Calculated properties

amorphous La50Zr40Hf10 oxide was studied in r2SCAN+rVV10 (remark: a learned potential made the glass; this method failed its lab check; its conductivities tend to be low), where its Allen-Feldman thermal conductivity at room temperature equals 0.802 W/m·K and its coefficient of thermal diffusivity at room temperature equals 0.351 mm²/s. Within r2SCAN+rVV10, melt-quenched amorphous SiO2–ZnO (94 mol% SiO2, 6 mol% ZnO) (remark: a learned potential made the glass; the cells have voids) is found to have a c_v (harmonic, 500 K) of 0.937 J/g·K and a c_v (harmonic, 600 K) of 1.00 J/g·K. melt-quenched amorphous Ga12Ge14Se74 (at.%) was studied in a learned potential, where its mass density (ρ) equals 4.181 g/cm³, its total atom concentration equals 32.711 atoms/nm³ and its MCN equals 2.579. Within r2SCAN with HSE06's shift, melt-quenched amorphous Y2O3–HfO2–ZrO2 (30.7 mol% Y2O3, 35.3 mol% HfO2, 34 mol% ZrO2) (remark: a learned potential made the glass) is found to have a calculated Tauc gap of 5.374 eV and an index of refraction (n) for 633 nm light of 2.057.